Computed values

cubic zinc telluride, Ga_Zn defect | r2SCAN+rVV10 | unpaired electrons (charge +1) 0.0 | unpaired electrons (charge 0) 1 | unpaired electrons (charge -1) 0.0
zincblende gallium antimonide, Si_i defect | r2SCAN+rVV10 (remark: the spin is unsure; a lower state may be missing) | unpaired electrons (charge +2) 0.0 | unpaired electrons (charge +1) 1 | unpaired electrons (charge 0) 0.0 | unpaired electrons (charge -1) 1 | local moment on the Si atom (charge +1, in its PAW sphere) 0.16 μB | local moment on the Si atom (charge -1, in its PAW sphere) 0.08 μB
hexagonal La2O3 (P-3m1), Cr on La's site | DFT (r2SCAN) | unpaired electrons (charge +3) 0.0 | unpaired electrons (charge +2) 1 | unpaired electrons (charge +1) 2 | unpaired electrons (charge 0) 3 | unpaired electrons (charge -1) 4 | unpaired electrons (charge -2) 5
zincblende gallium arsenide, Ta_i defect | DFT (r2SCAN) (remark: the spin is unsure; a lower state may be missing) | unpaired electrons (charge +2) 3 | unpaired electrons (charge +1) 2 | unpaired electrons (charge 0) 1 | local moment on the Ta atom (charge +2, in its PAW sphere) 1.45 μB | local moment on the Ta atom (charge +1, in its PAW sphere) 0.95 μB | local moment on the Ta atom (charge 0, in its PAW sphere) 0.50 μB
BN (F-43m), Ti on B's site | DFT (r2SCAN) (remark: the spin is unsure) | unpaired electrons (charge +1) 0.0 | unpaired electrons (charge 0) 1 | unpaired electrons (charge -1) 2 | local moment on the Ti atom (charge 0, in its PAW sphere) 0.86 μB | local moment on the Ti atom (charge -1, in its PAW sphere) 1.54 μB
beta-silicon carbide, Na_C defect | DFT (r2SCAN) | unpaired electrons (charge +3) 0.0 | unpaired electrons (charge +2) 1 | unpaired electrons (charge +1) 0.0 | unpaired electrons (charge 0) 1 | local moment on the Na atom (charge +2, in its PAW sphere) 0.00 μB | local moment on the Na atom (charge 0, in its PAW sphere) 0.01 μB
C-type yttrium oxide, Cl_i defect | DFT (r2SCAN) (remark: a lower state may be missing) | unpaired electrons (charge 0) 1
zincblende zinc sulfide (F-43m), Sb_S defect | DFT (r2SCAN) (remark: the spin is unsure) | unpaired electrons (charge +1) 2 | unpaired electrons (charge 0) 1 | unpaired electrons (charge -1) 0.0 | local moment on the Sb atom (charge +1, in its PAW sphere) 0.51 μB